Calculated properties

Crystal	Space group	System	Theory	Remark	Result	measured
TiWC	P3m1	-	DFT (PBE)	-	electronic density of states near the Fermi level (within about 0.2 eV) 0.318 states/eV per atom; mean Fermi velocity ⟨v_F⟩ 2.186 10⁵ m/s	-
MoSeTe	P-6m2, hexagonal	-	r2SCAN meta-GGA	doubtful: it includes the strain energy of another functional's geometry	formation energy per atom -0.50 eV atom⁻¹	-
Bi2S3	-	sheet	DFT (PBEsol)	doubtful: a label or description may not fit the structure that was computed	mean first-shell distance at the Bi site 2.771 Å	-
CdO8W2Zn	P2, monoclinic	ε_biax = +1.6% in the (100) plane, all other strains zero	PBEsol+U	doubtful	directionally averaged hole effective mass (harmonic mean) 2.190 m_0	-
cubic double perovskite MnMoO6Sr2	-	-	DFT (PBEsol)	-	calculated VBM–CBM gap 0.00 eV	-
AsBrCdHg	R3m, rhombohedral	uniaxial strain ∥ [0001]: -3.6%	DFT (PBEsol)	-	average volume per atom 30.2 Å³/atom	-
Co3NiSiPb	P3m1	-	DFT (PBEsol)	-	average volume per atom 12.8 Å³/atom	-
Hf2InN5Sc2	R-3m, rhombohedral	12 GPa	DFT (PBE)	-	relative change in volume ΔV/V_0 -7.263 %	-
Cl3Cs4P3	Cm, monoclinic	-	DFT-LDA	-	average electron effective mass 2.11 m_0	-
PbSrTi2O6	P-6m2	-	DFT (PBEsol)	-	average electron effective mass 0.78 m_0	-
bcc In	-	-	DFT (PBE)	-	crystal density 6.978 g cm⁻³; average nearest-neighbour interatomic distance 3.286 Å; length of lattice vector a 3.795 Å; smallest separation between any indium atom and another atom 3.286 Å	In (face-centred tetragonal, I4/mmm): density 7.31 g/cm³ (293 K)
Cd2MgO6Zn3	C222, orthorhombic	ε_biax = +0.5% in the (010) plane	DFT (PBE)	-	calculated VBM–CBM gap 0.55 eV	-